First-principles data

Task: estimate the DD-PBE0 on HSE06 geometries result for a Sn-for-Hf substitution complexed with a C-for-O substitution in monoclinic HfO₂ (charge +1, spin 1/2, on the O site with 3 Hf at a mean 2.08 Å, about C1 symmetry, nucleus: Sn with 5 O at 2.06 to 2.19 Å and 1 C at 2.14 Å, part of the defect, 2.14 Å from the atom with the most spin) (remark: this charge is never the stable one).
Answer: net spin on the atom (in its Voronoi cell) -0.006 electrons

Q: What does r²SCAN give for an O atom (bonded to 1 In and 2 Ga; to 2 In and 1 Ga without the defect; 1.58 Å from the defect) at an O vacancy (charge +2; the missing O was bonded to 1 In and 3 Ga; nearest metals Ga at 1.8 Å, Ga at 2.3 Å, In at 2.8 Å, Ga at 3.2 Å and Ga at 3.5 Å) in a-InGaO (In:Ga = 1:2) (remark: such values missed their lab check; a learned potential made the glass)?
A: The quadrupole coupling C_Q of ¹⁷O is 6.46 MHz and the field-gradient asymmetry η is 0.61.

Q: What does RPBE on rescaled rev-vdW-DF2 geometries give for penetration of atomic oxygen into the scandium-terminated (010) surface of ScSi (lattice axes ordered c < a < b, the least strongly bound of 10.3 O/nm² adsorbed atoms (6 per cell), the others staying on the surface, from its preferred surface site down to its preferred site in the top 2.15 Å) (remark: not checked against measurements; metastable, as a structure with a displaced host atom lies lower; a lower minimum on the outer side makes the barrier from there higher; the saddle leads to a state with another adatom moved; not the effective barrier, as the route passes a lower minimum that would trap the atom)?
A: The energy of the saddle point relative to the starting site (without zero-point energy) is 0.82 eV.

Q: What does r2SCAN + T-matrix and Boltzmann transport give for antimony vacancies in GaSb (defect charge +3, concentration 1e20 cm⁻³, carrier-phonon scattering not included) (remark: this method missed its lab check on dopants that give free carriers; the defect's scattering is probably a little low; a lower structure may have been missed; this charge state may not be the stable one)?
A: The lattice thermal conductivity at 200 K is 11.8 W/(m K), the lattice thermal conductivity at 400 K is 7.94 W/(m K) and the lattice thermal conductivity at 600 K is 6.13 W/(m K).

Q: What does HSE06-D3(BJ)//r2SCAN+rVV10 with a CCSD(T) cluster correction give for the reaction OH* + tBuOH → OtBu* + H2O (surface group's replacement) on (101) face of α-cristobalite (SiO₂) bearing 4.9 single silanols (≡Si–OH) per square nanometre (periodic cell with a 1.63 nm² cross section) (remark: not checked against measurements)?
A: The activation barrier (from the adsorbed state) is 1.70 eV, the transition-state energy (relative to the separated reactants) is 0.76 eV and the reverse barrier (from the adsorbed products) is 1.56 eV.

Task: estimate the optB88-vdW//rev-vdW-DF2 result for SiH₃SiH₂SiH₂ on CoSi₂(111), Si-terminated, precovered with iPr-dad (0.7 nm⁻²) (1.49 nm² cell, iPr-dad: 1,4-diisopropyl-1,4-diazabutadiene) (remark: the same calculation in rev-vdW-DF2 missed its lab check on clean surfaces; an adsorbed state may be short-lived).
Answer: formation energy (against SiH4(g) and H2(g)) -1.15 eV

Task: estimate the RPBE result for a single Ga adatom on Ni(100) (remark: the same calculation in r2SCAN+rVV10 missed its lab check on barriers).
Answer: hopping diffusion barrier in the easiest direction 0.416 eV and barrier for exchange with a surface atom 0.962 eV

Q: What does r2SCAN-D4/SMD//B3LYP-D4 give for hydrolytic cleavage of the germanium–silicon bond of the SiGe model compound GeH₃-SiH₃ facilitated by aqueous NH₃ (extra explicit H2O: 3, etchant: 1 mol/L, pathway: direct, no adduct) (remark: this method missed its lab check; rough, as its top isn't a saddle; ωB97M-V's barriers for Ge and SiGe are far above those from measured etch rates)?
A: The Gibbs energy barrier at 25 °C (largest rise from the reactants or any minimum reached first) is 151.3 kJ/mol and the log10 of the Eyring rate per bond in s⁻¹ (25 °C, 1 mol/L of etchant) is -13.7.

Task: estimate the HSE06 on r2SCAN geometries result for Au_Al at the Al core of the 90° Shockley partial dislocation in cubic AlSb (F4̄3m) (Burgers vector 1/6⟨112⟩, line along ⟨110⟩, glide plane (111), core structure: glide set, with the double-period reconstruction, one defect per 17.5 Å of line) (remark: not checked against measurements).
Answer: most stable charge state (at the core, Fermi level at mid-gap) 0.00 e, most stable charge state (in the bulk, Fermi level at mid-gap) -2 e, transition level above the bulk valence band (+2/0, at the core) 0.48 eV, transition level above the bulk valence band (+1/0, in the bulk) 0.07 eV, transition level above the bulk valence band (0/-1, in the bulk) 0.40 eV and transition level above the bulk valence band (-1/-2, in the bulk) 0.74 eV

Task: estimate the HSE06 result for a Ga-for-Al substitution complexed with a C-for-O substitution in alpha-Al₂O₃ (charge -1, spin 1/2, about C1 symmetry, nucleus: Al with 5 O at 1.88 to 2.05 Å and 1 C at 1.89 Å, 1.89 Å from the atom with the most spin).
Answer: quadrupole coupling eQVzz/h of ²⁷Al -15.6 MHz, field-gradient asymmetry η 0.18, net spin on the atom (in its Voronoi cell) 0.014 electrons, net s spin on the atom (in its PAW sphere) -0.002 electrons and net d spin on the atom (in its PAW sphere) 0.005 electrons

Task: estimate the r²SCAN result for an additional O atom in a-Ni₅₀Ta₅₀ (mean of the per-cell values) (remark: not checked against measurements; the glass itself settled at a site, which makes this unsure; a most stable site has a host atom moved to another place, and a lower one may have been missed; a learned potential made the glass).
Answer: zero-point correction to the solution energy at the most stable site (from triplet O2 gas) 0.03 eV and zero-point correction to the activation energy of diffusion -0.02 eV

Q: What does r²SCAN give for an In atom (bonded to 5 O at 2.09 to 2.24 Å) in a-InZnO (In:Zn = 1:1) (undefected host, quenched structure no. 7) (remark: such values missed their lab check, which had only other elements; a learned potential made the glass)?
A: The quadrupole coupling C_Q of ¹¹⁵In is 230 MHz and the field-gradient asymmetry η is 0.29.

Task: estimate the r2SCAN+rVV10 result for HNMe2 adsorbed on bare rutile GeO2(110) (molecular adsorption, coverage 0.93 nm⁻²).
Answer: deformation energy of the surface 0.67 eV, deformation energy of the adsorbate 0.09 eV, interaction energy of the deformed adsorbate and surface -3.14 eV and nonlocal dispersion term of the adsorption energy -0.39 eV

Q: What does RPBE ΔSCF on r2SCAN+rVV10 geometries give for a C atom (in CH3; bonded to 3 H, and to 3 Cu of the surface) of the adsorbed product of the step InMe3 → InMe2* + Me* on bare Cu(111) slab (θ = 1.14 nm⁻²) (remark: not checked against measurements; the product may have lower forms)?
A: The core-level C 1s binding-energy shift (relative to C bonded to 3 H and In in gaseous InMe3, after adding the adsorbate-free surface's work function) is -1.02 eV.

Q: What does rev-vdW-DF2 give for the reaction NiCp(NO)* → Ni(Cp)* + NO* on Ni/Si-terminated NiSi(111) precovered with 4.3 I per nm² (simulation cell of 1.16 nm² in the surface plane) (remark: the layer rearranges into a higher form than its reference, and a lower one may exist; a lower path, on which other bonds change too, may exist)?
A: The Ni-N distance in the transition state (breaking bond) is 3.55 Å, the magnitude of the transition state's imaginary frequency (rigid slab) is 60 cm-1, the net Bader charge on the adsorbate in the transition state is -2.19 e and the zero-point correction to the forward barrier is 0.00 eV.

Task: estimate the HISS result for a N interstitial complexed with a Fe-for-Ga substitution in GaN (total magnetic moment 4 μB for q = +2 and 3 μB for q = +1) (remark: may be a broken-symmetry spin state; such values missed their lab check).
Answer: emission width at 0 K (electron capture at charge +2) 0.46 eV

Task: estimate the ωB97M-V//r2SCAN+rVV10 result for the reaction Hf* + F* + C2H6(g) → Hf(C2H5)* + HF(g) at a top Hf atom (originally bonded to 6 F) on (1̄11) HfF₄ (lateral cell area of 1.78 nm²) (remark: not checked against measurements).
Answer: reaction energy of the ligand's uptake 2.27 eV

Task: estimate the TASK result for a Ga vacancy near the SiO₂ interface on both polar faces of Al₀.₂₅Ga₀.₇₅N (0.8 Å into the Al0.25Ga0.75N from interface 1, the metal face, (0001), of Al0.25Ga0.75N against SiO2, at a site bonded to 3 N + 1 O) (remark: one site in one model; the defect moves or rebonds away from this site; includes a wider rearrangement of the stack; not converged with the cell's size; the same calculation in HSE06 missed its lab check).
Answer: effective correlation energy U (charge +3) 2.32 eV and effective correlation energy U (charge +2) 0.04 eV

Q: What does HSE06 on r2SCAN+rVV10 geometries give for a bilayer of GaSe-type Ga2SSe (S-Ga-Ga-Se from the bottom) on GaS in AbbA CbbC stacking (sites lettered from the bottom, anions in capitals, strained to a common lattice) (remark: not checked against measurements)?
A: The valence band maximum relative to the vacuum above (at 0.14 of the way from Γ to K) is -6.211 eV, the share of the valence band maximum on layer 1 from the bottom is 51 %, the share of the valence band maximum on layer 2 from the bottom is 49 %, the conduction band minimum relative to the vacuum above (at M) is -3.428 eV, the share of the conduction band minimum on layer 1 from the bottom is 74 % and the share of the conduction band minimum on layer 2 from the bottom is 26 %.

Task: estimate the r2SCAN ΔSCF on r2SCAN+rVV10 geometries result for an N atom (in CH6AlN2; bonded to H, N and Al; accepting 2 H bonds from N, donating an H bond to N) of the adsorbed product of the step N-AlMe2* + N2H4 → N-AlMe(NHNH2)* + CH4 (earlier: AlMe3 monomer binds at N-H and loses Me as CH4) on AlN (101̄0) face with all top aluminum sites singly occupied by NH₂ and all top nitrogen sites singly occupied by hydrogen (θ = 1.08 nm⁻²) (remark: its lab check passed, but had no case like this; the product may have lower forms).
Answer: core-level N 1s binding energy (from the vacuum level of the adsorbate-free surface, calibrated to one measured line) 402.32 eV, core-level N 1s binding-energy shift (relative to the substrate's own line) 1.45 eV, initial-state part of the N 1s shift (relative to the substrate's own line) 0.51 eV and final-state (screening) part of the N 1s shift (relative to the substrate's own line) 0.94 eV

Q: What does harmonic transition-state theory on optB88-vdW//rev-vdW-DF2 give for the reaction Rh(EtCp)(cod)* → Rh(cyclo[CH2CH2CHCHCH2CHCHCH])(EtCp)* + H* on Rh(211) precovered with 7.3 CO per nm² (1.78 nm² cell, cod: 1,5-cyclooctadiene) (remark: the same calculation in rev-vdW-DF2 missed its lab check on clean surfaces' barriers; the saddle has no imaginary mode on a rigid slab; may be too fast, as any rise to the separated fragments isn't counted)?
A: The log10 of the forward rate constant in s⁻¹ (200 °C) is 2.6, the log10 of the forward rate constant in s⁻¹ (300 °C) is 4.3, the log10 of the forward rate constant in s⁻¹ (400 °C) is 5.6 and the log10 of the reaction probability per collision from the gas (300 °C, if the layer doesn't block it) is 0.0.

Q: What does r2SCAN+rVV10 give for a Si atom (in Cl3Si; bonded to 3 Cl, and to O of the surface) of reacted SiCl4 (split into Cl3Si (on O) and Cl (on La)) on hydroxylated hexagonal La₂O₃(0001) surface at a coverage of 10.0 OH nm⁻² (θ = 0.83 nm⁻²) (remark: one of several forms of this termination; the surface is metastable, as it has a lower form; other products may be lower)?
A: The shortest bond length Si-Cl is 2.04 Å, the longest bond length Si-Cl is 2.09 Å, the bond length Si-O (to the surface) is 1.57 Å and the height above the adsorbate-free surface's top heavy atom is 1.7 Å.

Q: What does B3LYP-D4/C-PCM give for the second intermediate in the aqueous cleavage of the Si-O bond of Si(OH)F2-OH by two HF (3 further explicit waters, etchant at 1 mol/L, its parts already together, associative path; at this point: adduct)?
A: The Si-O distance (bond to the leaving group) is 1.836 Å.

Q: What does r²SCAN give for a Ga atom (with a share of the trapped electrons; neighbours O at 1.86, 1.87 and 1.92 Å; nearest metal In at 2.64 Å; 1.7 Å from the defect) at an O vacancy (charge 0; the missing O was bonded to 1 In, 1 Ga and 1 Zn; nearest metals In at 1.3 Å, Ga at 1.7 Å, Zn at 3.2 Å, In at 3.4 Å and Zn at 3.5 Å) in amorphous In-Ga-Zn oxide (In:Ga:Zn = 1:2:1) (remark: a learned potential made the glass; includes a lasting rearrangement of the glass)?
A: The gain of s electrons in the atom's sphere (relative to the same atom without the defect) is 0.07.

Q: What does DD-PBE0 on HSE06 geometries give for a Pd-for-Zn substitution in ZnO (charge +1, spin 3/2, about C3v symmetry, nucleus: Zn with 4 O at 1.95 to 2.02 Å, 3.24 Å from the atom with the most spin, mean of 3 alike) (remark: the isotropic part lacks core polarization)?
A: The isotropic ⁶⁷Zn hyperfine coupling a is -1.85 MHz and the axial ⁶⁷Zn hyperfine coupling b (A∥ = a + 2b) is 0.20 MHz.

Task: estimate the LAK on r2SCAN geometries result for GaN (hexagonal, P63mc) with 2.78% Y occupancy on the Ga site (1.2×10²¹ cm⁻³) (without spin-orbit coupling, periodic arrangement of neutral dopant atoms, undoped bulk r2SCAN cell dimensions) (remark: not checked against measurements).
Answer: shift of the valence band edge on doping (aligned at the host's cores) -0.044 eV, spectral weight kept by the valence band edge 98 %, share of the valence band edge on Y 1.1 %, shift of the conduction band edge on doping (aligned at the host's cores) 0.045 eV, spectral weight kept by the conduction band edge 96 % and share of the conduction band edge on Y 1.1 %

Q: What does RPBE give for an ordered alloy formed by replacing 1 out of every 16 Si atoms with N in Si (Fd3̄m) (electrically neutral R3m cell of Si₁₅N, shear loading along [112̄] on (111), fully relaxed apart from the imposed shear) (remark: not checked against measurements; the structure may change to another form before the highest stress; the cell distorts with no load, and only one orientation of that was followed; earlier instabilities weren't tested)?
A: The engineering shear strain at the peak stress is 30.2 % and the change in the ideal shear strength from the pure host's is -37.9 %.

Q: What does r2SCAN + one-dimensional multiphonon theory with HSE06 coupling give for Cl on O's site in Cu2O (Pn-3m) (net spin 1 μB at charge 0 and 0 μB at charge -1, in a metastable form at charge 0) (remark: it has rearranged away from the named sites; one charge is never the lowest (negative U); such values missed their lab check badly, and real capture can be far faster)?
A: The direct multiphonon capture cross-section at 300 K (electron capture at charge 0) is 4.3e-19 cm².

Q: What does r2SCAN+rVV10 give for a Cl atom (in Cl3Ti; bonded to Ti; Cl-Ti 2.19 Å) of the adsorbed product of the step TiCl4 → TiCl3* + Cl* on clean Ge(100)-p(2×2) with buckled dimers (θ = 0.78 nm⁻²) (remark: the product may have lower forms)?
A: The height above the adsorbate-free surface's top heavy atom is 1.2 Å.

Q: What does LAK on r2SCAN geometries give for an H atom (neighbours Ga at 1.58 Å (which has 4 O); nearest O at 2.53 and 2.60 Å; H at 1.77 Å) at an O vacancy holding two H (charge +2; as one H on metal and a hydroxyl; the missing O was bonded to 1 In and 2 Ga; nearest metals Ga at 1.9 Å, Ga at 2.2 Å, In at 2.8 Å, In at 3.4 Å and In at 3.5 Å) in amorphous multicomponent oxide with In, Ga and Zn cations in a mole ratio of 3:1:1 (remark: such values missed their lab check, which had only other elements; a learned potential made the glass)?
A: The quadrupole coupling C_Q of ²H is 0.075 MHz and the field-gradient asymmetry η is 0.05.

Task: estimate the PBEsol (partly with r2SCAN force constants) + T-matrix and Boltzmann transport result for an O-for-Ge substitution in zinc-blende GeSi (ordered model, defect charge -1, 1 unpaired electron, O moved off site as if an interstitial adjacent to a vacancy, carriers not scattering phonons) (remark: the same calculation in r2SCAN missed its lab check on dopants that give free carriers; leaves out scattering by the defect's spin or reorientation; from a small supercell, whose images affect the defect strongly; the real, disordered material conducts heat much less well; rough, as an atom is too loosely held to be harmonic; the force constants are rough).
Answer: threshold defect concentration (lowering the lattice thermal conductivity at 300 K by 10%) 8.9e+17 cm⁻³ and threshold defect concentration (lowering the lattice thermal conductivity at 300 K by 50%) 1.8e+19 cm⁻³

Q: What does PBE0-D3(BJ)/SMD//B3LYP-D4 give for Si-N bond scission by aqueous H₃PO₄ in Si(NH₂)₂(OH)-NHSiH₃ (a model cluster for Si3N4) (microsolvated by 2 extra waters, 1 mol/L etchant, associative route) (remark: this method missed its lab check; probably overstates the barrier, as another protonated group would leave first; another path, with a much lower barrier, may be taken instead; ωB97M-V's Si-N barriers are far below those from measured etch rates)?
A: The Gibbs energy barrier at 25 °C (largest rise from the reactants or any minimum reached first) is 40.6 kJ/mol and the log10 of the Eyring rate per bond in s⁻¹ (25 °C, 1 mol/L of etchant) is 5.7.